DFT results

crystal	case	functional	remark	result
clean (110)-oriented RuAl surface	surface Al atom (bonded to 6 Ru and 4 Al, and to Zr of the adsorbate; level with the adsorbate-free surface's top heavy atom) beside intact adsorbed Zr(NMe2)4, coverage 1.00 per nm²	PBEsol ΔSCF on r2SCAN+rVV10 geometries	its lab check passed, but had no case like this; its calibration, in a metal, may not carry over	core-level Al 2p3/2 binding energy (from the Fermi level, calibrated to one measured line) 71.90 eV
bare NiAl(110)	surface Al atom (bonded to 6 Ni and 3 Al, and to Cl and W of the adsorbate; 0.1 Å above the adsorbate-free surface's top heavy atom) beside reacted WCl6 (split into Cl4W (on Al and Ni) and 2 × Cl (on Al and Ni)), coverage 1.08 per nm²	PBEsol ΔSCF on r2SCAN+rVV10 geometries	its lab check passed, but had no case like this; its calibration, in a metal, may not carry over; other products may be lower	core-level Al 2p3/2 binding energy (from the Fermi level, calibrated to one measured line) 72.93 eV
OH-terminated amorphous Al<sub>2</sub>O<sub>3</sub> (7.2 OH nm⁻²)	surface Al atom (bonded to 5 O, and to F of the adsorbate; 3.5 Å below the adsorbate-free surface's top heavy atom) beside reacted XeF2 (split into Xe (with no bond to the surface) and 2 × F (on Al)), coverage 0.90 per nm²	r2SCAN ΔSCF on r2SCAN+rVV10 geometries	its lab check passed, but had no case like this; one small patch, and a learned potential made the glass; the surface is metastable, as it has a lower form; its calibration, in a metal, may not carry over; other products may be lower	core-level Al 2p3/2 binding energy (from the vacuum level of the adsorbate-free surface, calibrated to one measured line) 79.13 eV
SiO<sub>2</sub>(101) (α-cristobalite, single SiOH: 4.9 nm⁻²)	Al atom (bonded to 3 C, and to O of the surface) of intact adsorbed Al(iBu)3, coverage 0.61 per nm²	HSE06 ΔSCF on r2SCAN+rVV10 geometries	its lab check passed, but had no case like this; its calibration, in a metal, may not carry over	core-level Al 2p3/2 binding energy (from the vacuum level of the adsorbate-free surface, calibrated to one measured line) 77.59 eV
pristine Al(111)	surface Al atom (bonded to 6 Al, and to C of the adsorbate; 0.3 Å above the adsorbate-free surface's top heavy atom) beside intact adsorbed acetylacetone (enol), coverage 0.91 per nm²	PBEsol ΔSCF on r2SCAN+rVV10 geometries	its lab check passed, but had no case like this	core-level Al 2p3/2 binding energy (from the Fermi level, calibrated to one measured line) 72.65 eV; core-level Al 2p3/2 binding-energy shift (relative to the substrate's own line) 0.00 eV
Ru(0001)-(2×2) with 0.25 ML of O in hcp sites	Al atom (in CH3Al; bonded to C, and to O and 2 Ru of the surface) of reacted AlHMe2 (split into CH4Al (on O and Ru) and CH3 (on Ru)), coverage 0.99 per nm²	PBEsol ΔSCF on r2SCAN+rVV10 geometries	its lab check passed, but had no case like this; its calibration, in a metal, may not carry over; other products may be lower	core-level Al 2p3/2 binding energy (from the Fermi level, calibrated to one measured line) 73.05 eV
bare AlN(10-10)	surface Al atom (bonded to 3 N, and to Cl of the adsorbate; level with the adsorbate-free surface's top heavy atom; Al-N 1.79 to 1.90 Å, Al-adsorbate Cl 2.32 Å; one of 2 alike) beside intact adsorbed TiCl4, coverage 1.08 per nm²	PBEsol ΔSCF on r2SCAN+rVV10 geometries	its lab check passed, but had no case like this; partly dissociated, with a bond stretched by over 18%; its calibration, in a metal, may not carry over	core-level Al 2p3/2 binding energy (from the vacuum level of the adsorbate-free surface, calibrated to one measured line) 77.92 eV
F-terminated Si(100)-(2×1) (one F per dimer atom)	Al atom (in CH3AlCl; bonded to C and Cl, and to 2 F of the surface) of reacted AlMe2Cl (split into CH3AlClF (with F from the slab, on F) and CH3 (on Si)), coverage 0.85 per nm²	r2SCAN ΔSCF on r2SCAN+rVV10 geometries	its lab check passed, but had no case like this; its calibration, in a metal, may not carry over; other products may be lower	core-level Al 2p3/2 binding energy (from the vacuum level of the adsorbate-free surface, calibrated to one measured line) 80.85 eV
pristine Cu(111)	Al atom (bonded to F and 2 C, and to 2 Cu of the surface) of intact adsorbed AlMe2F, coverage 1.14 per nm²	r2SCAN ΔSCF on r2SCAN+rVV10 geometries	its lab check passed, but had no case like this; its calibration, in a metal, may not carry over	core-level Al 2p3/2 binding energy (from the Fermi level, calibrated to one measured line) 72.52 eV
β-Si<sub>3</sub>N<sub>4</sub>(0001) surface with 6.0 NH<sub>2</sub> and 6.0 NH groups per nm²	Al atom (in C3H9AlNO; bonded to O and N, and to 3 N of the surface) of the adsorbed product of the step N-AlMe(OiPr)* + NH3 → N-Al(NH2)(OiPr)* + CH4 (earlier: AlMe2(OiPr) monomer binds at N-H and loses Me as CH4), coverage 0.67 per nm²	r2SCAN ΔSCF on r2SCAN+rVV10 geometries	its lab check passed, but had no case like this; its calibration, in a metal, may not carry over; the product may have lower forms	core-level Al 2p3/2 binding energy (from the vacuum level of the adsorbate-free surface, calibrated to one measured line) 77.48 eV
bare Si0.5Ge0.5(100), with buckled dimers (p(2×2))	Al atom (in C4H10Al; bonded to 2 C, and to Ge of the surface) of reacted AlEt3 (split into C4H10Al (on Ge) and C2H5 (on Si)), coverage 0.82 per nm²	HSE06 ΔSCF on r2SCAN+rVV10 geometries	its lab check passed, but had no case like this; one random arrangement of the alloy; its calibration, in a metal, may not carry over; other products may be lower	core-level Al 2p3/2 binding energy (from the vacuum level of the adsorbate-free surface, calibrated to one measured line) 77.97 eV
gaseous dichloro(methyl)aluminium (AlMeCl2)	Al atom (bonded to C and 2 Cl), isolated molecule	r2SCAN ΔSCF on r2SCAN+rVV10 geometries	its lab check passed, but lacked some of these elements; its calibration, in a metal, may not carry over	core-level Al 2p3/2 binding energy (from the vacuum level, calibrated to one measured line) 81.54 eV